First-principles data

* the aqueous cleavage of the Si-N bond of Si(NH2)2(OH)-NHSiH3 (a cluster model of silicon nitride) by acid hydrolysis with H3O⁺, 4 further explicit waters, etchant at 1 mol/L, a second alternative to the lowest path found, associative path: r²SCAN-D4/SMD//B3LYP-D4 (remark: this method missed its lab check; ωB97M-V's Si-N barriers are far below those from measured etch rates) ΔG‡ at 25 °C (maximum rise in G from the reactants or any prior minimum) 56.8 kJ/mol
* aqueous cleavage of the Si-O bond of Si(OH)3-OB(OH)3⁻ (a cluster model of borosilicate glass) by OH⁻ with N(CH3)4⁺, 3 further explicit waters, etchant at 1 mol/L, its parts already together, associative path: ωB97M-V/C-PCM//B3LYP-D4 (remark: this method missed its lab check) ΔG‡ at 25 °C (maximum rise in G from the reactants or any prior minimum) 58.4 kJ/mol, lg(k/s⁻¹) per bond from Eyring theory at 25 °C and c(preassociated etchant) = 1 mol/L 2.6
* aqueous oxidation of the Si-Si bond of SiH(OSiH3)2-SiH3 (a cluster model of silicon's native oxide) by ClO⁻, 3 further explicit waters, etchant at 1 mol/L, multistep oxidation: LC-ωPBE-D3(BJ)/SMD//B3LYP-D4 (remark: this method missed its lab check; only the oxidant's O transfer was searched, and its Cl transfer may be much faster) ΔG‡ at 25 °C (maximum rise in G from the reactants or any prior minimum) 54.9 kJ/mol, per-bond log10 TST rate (rate in s⁻¹) for 1 M etchant at T = 25 °C 3.2
* the aqueous oxidation of the Si-Si bond of SiH2(NH2)-SiH3 (a cluster model of silicon-rich nitride) by HO2⁻, 3 further explicit waters, etchant at 1 mol/L, multistep oxidation: PBE0-D3(BJ)/SMD//B3LYP-D4 (remark: this method missed its lab check; probably overstates the barrier, as another protonated group would leave first) Δ‡G at 25 °C (greatest increase from the reactants or any preceding local minimum, counting those off the path) 40.9 kJ/mol, per-bond log10 TST rate (rate in s⁻¹) for 1 M etchant at T = 25 °C 5.6
* Si-O bond breaking by OH⁻(aq) in SiO2 modeled as a SiF3-OSi(OH)3 cluster, 1 further explicit water, etchant at 1 mol/L, an alternative to the lowest path found, associative path: PBE0-D3(BJ)/SMD//B3LYP-D4 (remark: this method missed its lab check; with so few waters the barrier may be far off) ΔG‡ at 25 °C (maximum rise in G from the reactants or any prior minimum) 85.2 kJ/mol
* aqueous cleavage of the Ti-N bond of Ti(OOH)(OH)2-NHTi(OH)3 (a cluster model of titanium nitride in peroxide) by HO2⁻ (keeping its O-O bond), 3 further explicit waters, etchant at 1 mol/L, a path on which the metal first binds the new group: r²SCAN-D4/SMD//B3LYP-D4 (remark: this method missed its lab check; the metal has fewer neighbors than in many solids, so may react far more easily than its film; the metal may hold too few waters; ωB97M-V's barriers on metals are below measured ones; forms with a further bridge, which can be much lower, were left out) ΔG‡ at 25 °C (maximum rise in G from the reactants or any prior minimum) 37.7 kJ/mol, per-bond log10 TST rate (rate in s⁻¹) for 1 M etchant at T = 25 °C 6.2
* the aqueous cleavage of the Ti-N bond of TiF3-NHTi(OH)3 (a cluster model of the oxidised surface of a nitride of Ti) by HF with H3O⁺, 3 further explicit waters, etchant at 1 mol/L, its parts already together, a path on which the metal first binds the new group: PBE0-D3(BJ)/SMD//B3LYP-D4 (remark: this method missed its lab check; the metal has fewer neighbors than in many solids, so may react far more easily than its film; the metal may hold too few waters; ωB97M-V's barriers on metals are below measured ones; forms with a further bridge, which can be much lower, were left out) ΔG‡ at 25 °C (maximum rise in G from the reactants or any prior minimum) 37.9 kJ/mol, lg(k/s⁻¹) per bond from Eyring theory at 25 °C and c(preassociated etchant) = 1 mol/L 6.2
* aqueous Si–Si bond cleavage in SiH(SiH3)F-SiH3 (a cluster model of silicon) by H2O with the assistance of NH3, 3 further explicit waters, etchant at 1 mol/L, an alternative to the lowest path found, associative path: PBE0-D3(BJ)/SMD//B3LYP-D4 (remark: this method missed its lab check) ΔG‡ at 25 °C (maximum rise in G from the reactants or any prior minimum) 48.5 kJ/mol
* acid hydrolysis of the Ge–O bond in the GeO cluster model Ge(OH)-OGeOH by aqueous H3O⁺, 3 further explicit waters, etchant at 1 mol/L, associative path: LC-ωPBE-D3(BJ)/SMD//B3LYP-D4 (remark: this method missed its lab check) ΔG‡ at 25 °C (maximum rise in G from the reactants or any prior minimum) 32.0 kJ/mol, per-bond log10 TST rate (rate in s⁻¹) for 1 M etchant at T = 25 °C 7.2
* Si–Si oxidation reaction between the ClO⁻ anion and the SiH2F–SiH3 molecular cluster model of silicon in water, 3 further explicit waters, etchant at 1 mol/L, an alternative to the lowest path found, multistep oxidation: ωB97M-V/SMD//B3LYP-D4 (remark: this method missed its lab check; only the oxidant's O transfer was searched, and its Cl transfer may be much faster) ΔG‡ at 25 °C (maximum rise in G from the reactants or any prior minimum) 49.5 kJ/mol
* the aqueous cleavage of the Si-Ge bond of SiH(GeH3)(OH)-GeH3 (a cluster model of SiGe) by NH2O⁻, 3 further explicit waters, etchant at 1 mol/L, associative path: ωB97M-V/SMD//B3LYP-D4 (remark: this method missed its lab check; ωB97M-V's barriers for Ge and SiGe are far above those from measured etch rates) ΔG‡ at 25 °C (maximum rise in G from the reactants or any prior minimum) 37.2 kJ/mol, per-bond log10 TST rate (rate in s⁻¹) for 1 M etchant at T = 25 °C 6.3
* aqueous cleavage of the Ge-Si bond of Ge(OH)-Si at a corner of a ten-atom cage cut from silicon and capped with H, as on a (111) face, with Si elsewhere (a cluster model of SiGe) by HF, 3 further explicit waters, etchant at 1 mol/L, a second alternative to the lowest path found, direct path with no adduct: ωB97M-V/SMD//B3LYP-D4 (remark: this method missed its lab check; rough, as a constrained structure stands in for a saddle; ωB97M-V's barriers for Ge and SiGe are far above those from measured etch rates) ΔG‡ at 25 °C (maximum rise in G from the reactants or any prior minimum) 153.2 kJ/mol
* Ge(OH)3-SiH3 + ClO⁻ reaction in aqueous solution (Ge–Si bond oxidation, SiGe cluster model), 3 further explicit waters, etchant at 1 mol/L, multistep oxidation: ωB97M-V/C-PCM//B3LYP-D4 (remark: this method missed its lab check; only the oxidant's O transfer was searched, and its Cl transfer may be much faster; ωB97M-V's barriers for Ge and SiGe are far above those from measured etch rates) ΔG‡ at 25 °C (maximum rise in G from the reactants or any prior minimum) 21.6 kJ/mol, per-bond log10 TST rate (rate in s⁻¹) for 1 M etchant at T = 25 °C 9.0
* H3PO4 attack on a Ge(OH)3-OGe(OH)3 cluster representing GeO2 with Ge–O bond rupture in aqueous medium, no further explicit waters, etchant at 1 mol/L, associative path: ωB97M-V/SMD//B3LYP-D4 (remark: this method missed its lab check) ΔG‡ at 25 °C (maximum rise in G from the reactants or any prior minimum) 34.3 kJ/mol, per-bond log10 TST rate (rate in s⁻¹) for 1 M etchant at T = 25 °C 6.8, log10 k_Eyring (second order, per bond, k in L mol⁻¹ s⁻¹, dilute limit, 25 °C) 8.3
* HCl attack on a HfF3-OHf(OH)3 cluster representing HfO2 with Hf–O bond rupture in aqueous medium, 3 further explicit waters, etchant at 1 mol/L, its parts already together, a path on which the metal first binds the new group: ωB97M-V/C-PCM//B3LYP-D4 (remark: this method missed its lab check; the metal has fewer neighbors than in many solids, so may react far more easily than its film; the metal may hold too few waters; ωB97M-V's barriers on metals are below measured ones; forms with a further bridge, which can be much lower, were left out) ΔG‡ at 25 °C (maximum rise in G from the reactants or any prior minimum) 72.5 kJ/mol, lg(k/s⁻¹) per bond from Eyring theory at 25 °C and c(preassociated etchant) = 1 mol/L 0.1
* HBr attack on a Cd(OH)(H2O)2-TeH cluster representing CdTe with Cd–Te bond rupture in aqueous medium, 3 further explicit waters, etchant at 1 mol/L, its parts already together, a path on which the metal first binds the new group: ωB97M-V/SMD//B3LYP-D4 (remark: this method missed its lab check; the metal has fewer neighbors than in many solids, so may react far more easily than its film; the metal may hold too few waters; ωB97M-V's barriers on metals are below measured ones) ΔG‡ at 25 °C (maximum rise in G from the reactants or any prior minimum) 48.8 kJ/mol, lg(k/s⁻¹) per bond from Eyring theory at 25 °C and c(preassociated etchant) = 1 mol/L 4.2